{"formula": "SrMg2FeH8 (10-10)", "sg": "#164", "case": "7.8 Å thick", "xc": "MS2", "remark": "doubtful", "ionisation energy [eV]": 4.40}
{"formula": "β-HgS (110)", "case": "4.2 Å thick", "xc": "PBEsol", "ionisation energy [eV]": 5.52, "measured": "HgS (phase not stated): ionisation energy 5.9 eV (photoelectric threshold)"}
{"formula": "ordered Sb2Se1.5Te1.5", "sg": "#8", "case": "2D form, 1 ML", "xc": "r2SCAN+rVV10", "remark": "doubtful", "ionisation energy [eV]": 5.60}
{"formula": "ScAlPAs (100)", "sg": "#31", "case": "6.1 Å thick", "xc": "PBEsol", "ionisation energy [eV]": 4.76}